DFT results

Q: What does r²SCAN give for NiFe (P4/mmm) (+6.75% shear strain between [001] and [110])?
A: The density of states within about 0.2 eV of the Fermi level is 0.953 states/eV per atom, the spin polarisation near the Fermi level is -72.17 % and the largest spin moment on one atom is 2.842 μB.
As measured, unstrained Fe0.5Ni0.5 (alloy, Fm-3m) has an ordered moment of 2.6 μB (for Fe, neutron diffraction and magnetometry).

Task: estimate the DFT-LDA result for GeNi3Si (Cmcm) (+3% shear, axes [001] and [100]).
Answer: density of states within about 0.2 eV of the Fermi level 0.403 states/eV per atom

Task: estimate the DFT-LDA result for AsGa4Sb3 (Cmmm).
Answer: density of states within about 0.2 eV of the Fermi level 0.503 states/eV per atom

Q: What does SCAN give for CSi (P3m1)?
A: The density of states within about 0.2 eV of the Fermi level is 0.293 states/eV per atom.

Q: What does r²SCAN give for B2 RuSc ((111) plane strained biaxially by +3%)?
A: The density of states within about 0.2 eV of the Fermi level is 0.836 states/eV per atom, the mean Fermi velocity is 5.394 10⁵ m/s, the energy relative to the unstrained cell is 16.58 meV/atom and the mean in-plane stress, positive in tension is 5.446 GPa.

Q: What does GGA-PBEsol give for AlCo (R-3m)?
A: The density of states within about 0.2 eV of the Fermi level is 0.886 states/eV per atom, the mean Fermi velocity is 3.450 10⁵ m/s, the spin polarisation near the Fermi level is -33.69 %, the largest spin moment on one atom is 0.710 μB and the energy relative to the Cm structure is 133.4 meV/atom.

Task: estimate the DFT-LDA result for C3GeSi4 (Pm) ((001) plane strained biaxially by -1%).
Answer: density of states within about 0.2 eV of the Fermi level 0.119 states/eV per atom

Q: What does LAK give for Au4SbSn (R3)?
A: The density of states within about 0.2 eV of the Fermi level is 0.370 states/eV per atom.

Task: estimate the GGA-PBEsol result for Mg4Ag3Au (Im-3m) (remark: doubtful).
Answer: density of states within about 0.2 eV of the Fermi level 0.295 states/eV per atom

Task: estimate the MS2 result for AsNbPTa (Imm2).
Answer: density of states within about 0.2 eV of the Fermi level 0.164 states/eV per atom and mean Fermi velocity 3.319 10⁵ m/s

Q: What does GGA-PBEsol give for AuCu3Sn4 (C2/m) (+4.5% shear, axes [010] and [100])?
A: The density of states within about 0.2 eV of the Fermi level is 0.319 states/eV per atom and the energy relative to the unstrained cell is 4.921 meV/atom.

Q: What does SCAN give for HfN2V (P-6m2)?
A: The density of states within about 0.2 eV of the Fermi level is 0.415 states/eV per atom and the mean Fermi velocity is 3.432 10⁵ m/s.

Q: What does GGA-PBEsol give for CoPd (P-6m2)?
A: The density of states within about 0.2 eV of the Fermi level is 1.029 states/eV per atom, the mean Fermi velocity is 3.306 10⁵ m/s, the spin polarisation near the Fermi level is -73.71 % and the largest spin moment on one atom is 1.914 μB.
As measured, CoPd (phase not stated) has an ordered moment of 1.97 μB (for Co, neutron diffraction).

Task: estimate the GGA-PBE result for CuS2Sb (R3m).
Answer: density of states within about 0.2 eV of the Fermi level 0.542 states/eV per atom

Task: estimate the LAK result for CsCl-type AlRu.
Answer: density of states within about 0.2 eV of the Fermi level 0.776 states/eV per atom and mean Fermi velocity 5.671 10⁵ m/s

Task: estimate the WC result for Co6TaTi (P4/mmm) ((100) plane strained biaxially by +4.5%).
Answer: density of states within about 0.2 eV of the Fermi level 1.105 states/eV per atom, spin polarisation near the Fermi level -70.61 % and largest spin moment on one atom 1.183 μB

Q: What does DFT-LDA give for C2MoSi (P63mc) ((0001) plane strained biaxially by +1%) (remark: doubtful: the average over energy may be far from the value at the Fermi level itself, and can even change the other way)?
A: The density of states within about 0.2 eV of the Fermi level is 0.346 states/eV per atom.

Task: estimate the GGA-PBEsol result for CW (P63mc).
Answer: density of states within about 0.2 eV of the Fermi level 0.415 states/eV per atom

Task: estimate the GGA-PBEsol result for CoRuNi2Ge4 (Pm) (+2.4% uniaxial strain along [010], other dimensions held).
Answer: density of states within about 0.2 eV of the Fermi level 0.393 states/eV per atom, energy relative to the unstrained cell 4.115 meV/atom and uniaxial stress, positive in tension 4.221 GPa

Task: estimate the GGA-PBE result for BaCs2S4Zr (P-3m1) (at a pressure of 0.5 GPa).
Answer: density of states within about 0.2 eV of the Fermi level 0.981 states/eV per atom

Q: What does PW91 give for CsRb (P4/mmm)?
A: The density of states within about 0.2 eV of the Fermi level is 0.985 states/eV per atom and the mean Fermi velocity is 4.525 10⁵ m/s.

Task: estimate the r²SCAN result for fluorite-type CoSi2 (Fm-3m).
Answer: density of states within about 0.2 eV of the Fermi level 0.321 states/eV per atom and mean Fermi velocity 7.896 10⁵ m/s

Q: What does GGA-PBEsol give for a free-standing 2D crystal of AsIIr (both in-plane lattice constants changed by -3%)?
A: The density of states within about 0.2 eV of the Fermi level is 0.853 states/eV per atom.

Task: estimate the GGA-PBEsol result for HfSi4Ta2Zr (Pmm2).
Answer: density of states within about 0.2 eV of the Fermi level 0.461 states/eV per atom